Computed values

gaseous NbH, name: niobium monohydride by r²SCAN-D4//ωB97X-D3(BJ) (remark: not checked against measurements) → vertical IP 7.27 eV, adiabatic ionisation energy 7.26 eV, vertical EA 0.52 eV
Sn-doped t-HfO<sub>2</sub> (P42/nmc, 37.5% Sn on cation sites), zero stress, one Hf<sub>20</sub>Sn<sub>12</sub>O<sub>64</sub> special quasirandom structure (SQS) by DFT-HSE06 (remark: not checked against measurements; the tetragonal cell is distorted, and is tetragonal only on average) → ε<sub>∞</sub> (mean) 4.31
a-InGaZnO<sub>4</sub> at a low density of 4.75 g/cm³, Ga atom (bonded to 4 O; 3.60 Å from the defect) at an O vacancy holding one H (charge -1; as H on metal; the missing O was bonded to 1 In, 1 Ga and 1 Zn; nearest metals Zn at 1.6 Å, Ga at 2.0 Å, In at 2.5 Å, Ga at 3.2 Å and Zn at 3.7 Å) by DFT-r2SCAN (remark: such values missed their lab check; a learned potential made the glass; metals trap two of the electrons, and in HSE06 such forms are almost never as stable as charge +1) → ⁷¹Ga quadrupole coupling constant (C_Q) -12.7 MHz, EFG asymmetry parameter η 0.80
a free-standing (001) film of 6 cation layers cut from antipolar orthorhombic (Pbca) ZrO2, indexed on a 10.1 × 5.3 × 5.1 Å cell, at +3% biaxial strain, bare by r²SCAN+rVV10 (remark: not checked against measurements) → ECoN in cation layer 1 from the surface (mean of both sides) 4.7, ECoN in cation layer 2 from the surface (mean of both sides) 6.6, ECoN in cation layer 3 from the surface (mean of both sides) 6.8
the aqueous cleavage of the Al-N bond of [Al(OH)3-NH2]⁻ (a cluster model of AlN in an alkali) by acid hydrolysis with H3O⁺, 3 further explicit waters, etchant at 1 mol/L, hydrolysis by PBE0-D3(BJ)/SMD//B3LYP-D4 (remark: this method missed its lab check; includes the metal's uptake of water; the metal may hold too few waters) → G<sub>rel</sub> of the reactant complex (RC) at 25 °C, with the infinitely separated reactants set to zero -106.0 kJ mol⁻¹, ΔG‡ (Al–N cleavage, 25 °C, vs. separated reactants) -79.5 kJ mol⁻¹, free energy of the product complex with respect to the isolated reactants at 25 °C -126.6 kJ mol⁻¹
InMo<sub>6</sub>Se<sub>8</sub> Chevrel phase, DFT-r2SCAN optimised crystal structure by DFT-HSE06 → (ρ₀λ)_a, constant mean free path 45.6 ×10⁻¹⁶ Ω m², product of bulk resistivity and electron mean free path for current along c, with constant mean free path 40.0 ×10⁻¹⁶ Ω m², resistivity scaling figure of merit ρλ (constant-λ approximation, from orientation-averaged σ) 43.6 ×10⁻¹⁶ Ω m²
reaction (MeCp)* → cyclo[C(CH2)CHCHCHCH]* + H* on Si-terminated PtSi(011) (axes b < a < c) by harmonic transition-state theory on RPBE//rev-vdW-DF2 (remark: the barrier may be too low, as DFT didn't follow the whole path) → decadic logarithm of the forward rate coefficient in s⁻¹ at 200 °C 5.1, decadic logarithm of the forward rate coefficient in s⁻¹ at 300 °C 6.6, decadic logarithm of the forward rate coefficient in s⁻¹ at 400 °C 7.6, log10(k<sub>rev</sub>/s⁻¹) at 300 °C, per site at unit coverages 1.0
gas-phase bond fission of BCl<sub>2</sub>(NSi<sub>2</sub>H<sub>6</sub>) yielding BCl(NSi<sub>2</sub>H<sub>6</sub>) + Cl by PBE0-D3(BJ)//ωB97X-D3(BJ) (remark: not checked against measurements) → 0 K bond dissociation energy 5.05 eV
ruthenium solute at the Σ11[1-10](113) symmetrical tilt grain boundary in face-centered cubic iridium, optimal segregation site, A = 0.86 nm² per solute atom by DFT-r2SCAN → r<sub>min</sub>(Ru–Ir) measured from the solute 2.66 angstrom, Bader charge of the Ru solute 0.38 e, Voronoi volume V<sub>V</sub> of solute Ru 14.0 Å^3
bare W(110), reaction AlEt3 → AlEt2* + Et* (AlEt3 = triethylaluminium) at a full inhibitor layer of (dimethylamino)trimethylsilane (bound by SiMe3(NMe2) → SiC5H14N* + ½ H2; 2.0 per nm²), 1.48 nm² cell, gas at 10 Pa by transition-state theory on r²SCAN+rVV10 (remark: not checked against measurements; from a constrained structure, not a true saddle; the top may be a constrained point on the way into the layer; with estimated vibrations) → Arrhenius activation energy at 250 °C, relative to the adsorbed state 0.61 eV, log10 A (s⁻¹), reaction from the adsorbed state, 250 °C 12.1, log10 of the rate constant from the adsorbed state in s⁻¹ at 250 °C 6.2, common logarithm of the rate coefficient for the reverse process (per second) at 250 °C 0.0, log10 of the site-normalized forward reaction rate in s⁻¹ at 250 °C, treating the reaction as irreversible -1.6
Si vacancy on Ni/Si-terminated δ-Ni2Si(001), bulk-terminated, minimum-surface-energy termination by RPBE (remark: the same calculation in r2SCAN missed its lab check on pure metals' adatoms; its lowest form is Si vacancy plus Ni vacancy plus Ni adatom; a lower form of the defect may exist; may not be converged with the cell's size; this ideal face wouldn't be stable in equilibrium) → migration energy along [010] 0.93 eV, TS energy along [010] relative to the unreconstructed defect 0.75 eV
a 5-atom Ir cluster on β-Si3N4(10-10) with 4.5 NH2 and 4.5 NH per nm², lowest heaped or upright form by r²SCAN+rVV10 (remark: may include a change of the surface itself) → min. d(Ir–Ir), intracluster 2.33 angstrom, shortest bond length to surface N 2.16 angstrom, net atomic charge summed over the cluster, Bader method -0.41 e, net Hirshfeld spin moment of the cluster 4.7 μ_B, cluster–support adhesion energy, E<sub>adh</sub> (gas-phase cluster fixed in the adsorbed geometry as reference, positive for binding) 5.59 eV